r2SCAN+U gives CoCa2F6 (P21/c) a hole mass (at 7° from c) of 43 m_e.
r2SCAN+rVV10 predicts that Hg3Cs2Se4 (Ibam) has a hole mass (along b) of 2.0 m_e, a hole mass (along c) of 2.4 m_e and a hole mass (along a) of 5.6 m_e.
r²SCAN predicts that Ga2Ca3P4 (Pnnm) has a hole mass (along c) of 0.29 m_e, a hole mass (along b) of 0.64 m_e and a hole mass (along a) of 0.85 m_e.
r2SCAN+rVV10 predicts that Ag3InGa8Se14 (Cm) has a hole mass (along [10−1]) of 0.45 m_e, a hole mass (at 17° from [101]) of 5.3 m_e and a hole mass (along b) of 5.9 m_e.
r2SCAN+rVV10 predicts that SnCs2OS2 (C2/m) has a hole mass (along b) of 1.0 m_e, a hole mass (at 18° from the normal to the ab plane) of 6.2 m_e and a hole mass (at 18° from a) of 14 m_e.
r2SCAN+rVV10 predicts that PbTe2 (Pnnm) has a hole mass (along b) of 0.22 m_e, a hole mass (along c) of 1.1 m_e and a hole mass (along a) of 1.2 m_e.
r2SCAN+rVV10 gives AcCsS2 (R-3m) a hole mass (in the ab plane) of 1.7 m_e and a hole mass (along c) of 2.2 m_e.
r2SCAN+U+rVV10 gives ordered TiI1.5Br0.5 (Pmn21) a hole mass (along a) of 3.7 m_e and a hole mass (along b) of 8.6 m_e.
r²SCAN predicts that Be5K2As4 (Cmcm) has a hole mass (along c) of 0.24 m_e, a hole mass (along a) of 0.67 m_e and a hole mass (along b) of 0.82 m_e.
r2SCAN+rVV10 predicts that C10H12N6O2 (P21/c) has a hole mass (along a) of 1.5 m_e, a hole mass (along b) of 16 m_e and a hole mass (normal to the ab plane) of 39 m_e.
r2SCAN+rVV10 gives C12H9BrClN3O4 (P-1) a hole mass (at 9° from a) of 31 m_e.
r2SCAN+rVV10 gives C11H9ClN4O4 (P-1) a hole mass (at 6° from b) of 6.0 m_e and a hole mass (at 17° from a) of 21 m_e.
r2SCAN+rVV10 gives HfKCsSe3 (C2/c) a hole mass (at 18° from [10−1]) of 0.61 m_e and a hole mass (at 14° from [101]) of 1.3 m_e.
r²SCAN predicts that Ag2TeF6 (P42/mnm) has a hole mass (in the ab plane) of 1.6 m_e.
r²SCAN predicts that K2ZnH4 (Pnma) has a hole mass (along a) of 1.4 m_e, a hole mass (along b) of 2.6 m_e and a hole mass (along c) of 4.5 m_e.
r²SCAN gives AgNaGeF6 (P-31c) a hole mass (in the ab plane) of 7.7 m_e and a hole mass (along c) of 6.0 m_e.